Calculated properties

B3LYP-D4/C-PCM with no outer waters gives aqueous [ZrBr(OH)3(H2O)2] (distorted octahedral, singlet) a length of the Zr–Br bond of 2.758 Å, a min. bond length (Zr-OH) of 1.977 Å, a greatest zirconium–oxygen distance to coordinated OH⁻ of 2.001 Å and a Zr–O(water) bond distance of 2.345 Å.